Computed values

We ran PBEsol on cubic Cs<sub>2</sub>KIrO<sub>6</sub> (Fm-3m) and found that its computed largest energy gap near the Fermi level is 0.564 eV and its computed occupied-unoccupied gap is 0.564 eV.

We ran HSE06 on P at the S position in orthorhombic BaIn<sub>2</sub>S<sub>2</sub>Se<sub>2</sub> (Cccm) (on 1 of 8 sublattice sites) and found that its computed largest energy gap near the Fermi level is 1.400 eV, its computed occupied-unoccupied gap is 1.400 eV, its net μ<sub>spin</sub> per cell is 1 Bohr magnetons and its largest atomic spin magnetic moment is 0.522 Bohr magnetons.

We ran HSE06 on a neutral vacant H site in rhombohedral CsRbHCl (R3m) (supercell of 28 atoms) and found that its computed largest energy gap near the Fermi level is 2.813 eV, its computed occupied-unoccupied gap is 0.887 eV, its net μ<sub>spin</sub> per cell is 1 Bohr magnetons and its largest atomic spin magnetic moment is 0.018 Bohr magnetons.

When Pd at the Si position in wurtzite-stannite MgCu<sub>2</sub>SiS<sub>4</sub> (on 1 of 4 sublattice sites) is calculated with HSE06, the computed largest energy gap near the Fermi level is 1.831 eV and the computed occupied-unoccupied gap is 0.643 eV. As measured, undoped MgCu2SiS4 (orthorhombic, Pmn21) has a band gap of 3.2 eV.

We ran DD-RSH-CAM on trigonal KNaTeBr<sub>6</sub> (P312) and found that its computed largest energy gap near the Fermi level is 4.679 eV and its computed occupied-unoccupied gap is 4.679 eV.

We ran LC-ωPBE on P at the O position in β-beryllium monoxide (on 1 of 16 sublattice sites) (remark: doubtful) and found that its computed largest energy gap near the Fermi level is 7.687 eV. In experiments on undoped BeO (wurtzite, P63mc), the band gap is 10.59 eV.

We ran AM05 on trigonal KPbIrH<sub>6</sub> (P3m1) and found that its computed largest energy gap near the Fermi level is 1.829 eV and its computed occupied-unoccupied gap is 1.829 eV.

When Cd5Zn2S7 (P1) is calculated with HSE06, the computed largest energy gap near the Fermi level is 2.330 eV and the computed occupied-unoccupied gap is 2.330 eV.